First-principles data

## MgO (space group Fm-3m), vacancy of Mg, charge +1, spin 3/2, about C2v symmetry, nucleus: Mg with 6 O at 2.06 to 2.13 Å, 2.12 Å from the atom with the most spin, mean of 2 alike
hybrid DFT (HSE06) results
remark: HSE06, which gave the structure, may spread the hole too far; the isotropic part lacks core polarization
smallest-magnitude principal value of the ²⁵Mg hyperfine tensor: 1.16 MHz
intermediate-magnitude principal value of the ²⁵Mg hyperfine tensor: 1.22 MHz
principal value of A(²⁵Mg) with the greatest magnitude: 1.41 MHz